r²SCAN predicts that Na₆PdCl₈ [No. 225] has an electron density-of-states effective mass of 3.7 m₀, a conduction-band effective DOS at 300 K of 1.8e+20 cm⁻³, an energy separation to the next conduction band of the same spin of 0.05 eV, an effective mass of holes of 3.8 m₀, a mdh* of 4.3 m₀ and an effective density of states for holes at T = 300 K of 2.2e+20 cm⁻³.

r²SCAN+rVV10 predicts that RbIn₂PuI₆ [No. 146] has an electron density-of-states effective mass of 18 m₀, a conduction-band effective DOS at 300 K of 2e+21 cm⁻³, an energy separation to the next conduction band of the same spin of 0.01 eV, an effective mass of holes of 0.90 m₀, a mdh* of 0.84 m₀ and an effective density of states for holes at T = 300 K of 1.9e+19 cm⁻³.

r²SCAN+rVV10 predicts that Ba₅O₄(OH)₂ [No. 164] has an electron density-of-states effective mass of 2.0 m₀, a conduction-band effective DOS at 300 K of 7.3e+19 cm⁻³, an energy separation between the two lowest conduction bands of 0.56 eV, an effective mass of holes of 3.6 m₀, a mdh* of 6.8 m₀ and an effective density of states for holes at T = 300 K of 4.4e+20 cm⁻³.

r²SCAN predicts that Na2Ti(PO4)2 [P-3] has an electron density-of-states effective mass of 17 m₀, a conduction-band effective DOS at 300 K of 1.7e+21 cm⁻³, an energy separation between the two lowest conduction bands of 0.06 eV, an effective mass of holes of 6.3 m₀, a mdh* of 16 m₀ and an effective density of states for holes at T = 300 K of 1.6e+21 cm⁻³.

r²SCAN+U gives BiCrTeO₆ [No. 163] an electron density-of-states effective mass of 1.7 m₀, a conduction-band effective DOS at 300 K of 5.7e+19 cm⁻³, an energy separation to the next conduction band of the same spin of 0.00 eV, an effective mass of holes of 4.5 m₀, a mdh* of 5.1 m₀ and an effective density of states for holes at T = 300 K of 2.9e+20 cm⁻³.

r²SCAN predicts that ullmannite-type BiIrTe has an electron density-of-states effective mass of 1.1 m₀, a conduction-band effective DOS at 300 K of 3e+19 cm⁻³, an energy separation between the two lowest conduction bands of 0.00 eV, an effective mass of holes of 0.29 m₀, a mdh* of 1.7 m₀ and an effective density of states for holes at T = 300 K of 5.5e+19 cm⁻³.

r²SCAN+rVV10 gives cubic perovskite RbSrCl₃ an electron density-of-states effective mass of 0.46 m₀, a conduction-band effective DOS at 300 K of 7.7e+18 cm⁻³, an energy separation between the two lowest conduction bands of 1.24 eV, an effective mass of holes of 2.8 m₀, a mdh* of 10 m₀ and an effective density of states for holes at T = 300 K of 8e+20 cm⁻³.

r²SCAN predicts that LiAsF₆ [No. 148] has an electron density-of-states effective mass of 1.2 m₀, a conduction-band effective DOS at 300 K of 3.3e+19 cm⁻³, an effective mass of holes of 26 m₀, a mdh* of 48 m₀, an effective density of states for holes at T = 300 K of 8.4e+21 cm⁻³ and a valence-band separation Ev1 − Ev2 of 0.00 eV.

r²SCAN+rVV10 predicts that NaTl₂PS₄ [No. 121] has an electron density-of-states effective mass of 0.87 m₀, a conduction-band effective DOS at 300 K of 2e+19 cm⁻³, an energy separation between the two lowest conduction bands of 1.23 eV, an effective mass of holes of 1.0 m₀, a mdh* of 1.7 m₀ and an effective density of states for holes at T = 300 K of 5.5e+19 cm⁻³.

r²SCAN gives Sr₂B₂O₅ [No. 71] an electron density-of-states effective mass of 0.58 m₀, a conduction-band effective DOS at 300 K of 1.1e+19 cm⁻³, an energy separation between the two lowest conduction bands of 1.57 eV, an effective mass of holes of 1.8 m₀, a mdh* of 2.4 m₀ and an effective density of states for holes at T = 300 K of 9.6e+19 cm⁻³.

r²SCAN+rVV10 predicts that Rb₃CuMg₂Br₉ [No. 12] has an electron density-of-states effective mass of 1.3 m₀, a conduction-band effective DOS at 300 K of 3.8e+19 cm⁻³, an energy separation to the next conduction band of the same spin of 0.16 eV, an effective mass of holes of 1.7 m₀, a mdh* of 3.5 m₀ and an effective density of states for holes at T = 300 K of 1.7e+20 cm⁻³.

r²SCAN+rVV10 predicts that RbMgAsI₆ [No. 149] has an electron density-of-states effective mass of 3.1 m₀, a conduction-band effective DOS at 300 K of 1.4e+20 cm⁻³, an energy separation between the two lowest conduction bands of 0.15 eV, an effective mass of holes of 8.8 m₀, a mdh* of 16 m₀ and an effective density of states for holes at T = 300 K of 1.5e+21 cm⁻³.

r²SCAN+rVV10 predicts that Cs₂RbAs₂Cl₉ [No. 164] has an electron density-of-states effective mass of 1.2 m₀, a conduction-band effective DOS at 300 K of 3.1e+19 cm⁻³, an energy separation between the two lowest conduction bands of 0.20 eV, an effective mass of holes of 1.2 m₀, a mdh* of 1.7 m₀ and an effective density of states for holes at T = 300 K of 5.5e+19 cm⁻³.

r²SCAN+U predicts that CaLa₃Co₂O₈ [No. 8] has an electron density-of-states effective mass of 5.5 m₀, a conduction-band effective DOS at 300 K of 3.3e+20 cm⁻³, an energy separation to the next conduction band of the same spin of 1.36 eV, an effective mass of holes of 0.69 m₀, a mdh* of 2.3 m₀ and an effective density of states for holes at T = 300 K of 8.7e+19 cm⁻³.

r²SCAN predicts that Ba₂As₂O₇ [No. 2] has an electron density-of-states effective mass of 0.51 m₀, a conduction-band effective DOS at 300 K of 9.1e+18 cm⁻³, an energy separation between the two lowest conduction bands of 0.70 eV, an effective mass of holes of 40 m₀, a mdh* of 14 m₀ and an effective density of states for holes at T = 300 K of 1.3e+21 cm⁻³.

r²SCAN+rVV10 gives RaGa₂Br₈ [No. 12] an electron density-of-states effective mass of 0.39 m₀, a conduction-band effective DOS at 300 K of 6.1e+18 cm⁻³, an energy separation between the two lowest conduction bands of 0.56 eV, an effective mass of holes of 1.8 m₀, a mdh* of 3.0 m₀ and an effective density of states for holes at T = 300 K of 1.3e+20 cm⁻³.

r²SCAN predicts that YVIr₂Sb₂ [No. 31] has an electron density-of-states effective mass of 2.7 m₀, a conduction-band effective DOS at 300 K of 1.1e+20 cm⁻³, an energy separation between the two lowest conduction bands of 0.00 eV, an effective mass of holes of 1.1 m₀, a mdh* of 1.8 m₀ and an effective density of states for holes at T = 300 K of 6.2e+19 cm⁻³.

r²SCAN+rVV10 predicts that Ba6P2NBr3 [C2/m] has an electron density-of-states effective mass of 1.2 m₀, a conduction-band effective DOS at 300 K of 3.1e+19 cm⁻³, an energy separation between the two lowest conduction bands of 0.31 eV, an effective mass of holes of 9.6 m₀, a mdh* of 15 m₀ and an effective density of states for holes at T = 300 K of 1.4e+21 cm⁻³.

r²SCAN gives Ag5VO4F2 [Amm2] an electron density-of-states effective mass of 1.6 m₀, a conduction-band effective DOS at 300 K of 5.2e+19 cm⁻³, an energy separation between the two lowest conduction bands of 1.43 eV, an effective mass of holes of 2.4 m₀, a mdh* of 5.7 m₀ and an effective density of states for holes at T = 300 K of 3.5e+20 cm⁻³.

r²SCAN+rVV10 predicts that NbSbF₁₀ [No. 2] has an electron density-of-states effective mass of 15 m₀, a conduction-band effective DOS at 300 K of 1.5e+21 cm⁻³, an energy separation between the two lowest conduction bands of 0.01 eV, an effective mass of holes of 33 m₀, a mdh* of 18 m₀ and an effective density of states for holes at T = 300 K of 1.9e+21 cm⁻³.

r²SCAN predicts that SrCaZrTiO₆ [No. 216] has an electron density-of-states effective mass of 2.2 m₀, a conduction-band effective DOS at 300 K of 8.4e+19 cm⁻³, an energy separation between the two lowest conduction bands of 0.00 eV, an effective mass of holes of 1.9 m₀, a mdh* of 5.4 m₀ and an effective density of states for holes at T = 300 K of 3.2e+20 cm⁻³.

r²SCAN predicts that Ra₂CdWO₆ [No. 225] has an electron density-of-states effective mass of 3.8 m₀, a conduction-band effective DOS at 300 K of 1.8e+20 cm⁻³, an energy separation between the two lowest conduction bands of 0.56 eV, an effective mass of holes of 1.0 m₀, a mdh* of 8.7 m₀ and an effective density of states for holes at T = 300 K of 6.4e+20 cm⁻³.

r²SCAN predicts that Li₂MgCdAs₂ [No. 115] has an electron density-of-states effective mass of 0.14 m₀, a conduction-band effective DOS at 300 K of 1.2e+18 cm⁻³, an energy separation between the two lowest conduction bands of 0.42 eV, an effective mass of holes of 0.47 m₀, a mdh* of 1.1 m₀ and an effective density of states for holes at T = 300 K of 2.9e+19 cm⁻³.

r²SCAN predicts that Na2TeO4 [Pbcn] has an electron density-of-states effective mass of 0.53 m₀, a conduction-band effective DOS at 300 K of 9.8e+18 cm⁻³, an energy separation between the two lowest conduction bands of 0.67 eV, an effective mass of holes of 6.3 m₀, a mdh* of 5.8 m₀ and an effective density of states for holes at T = 300 K of 3.5e+20 cm⁻³.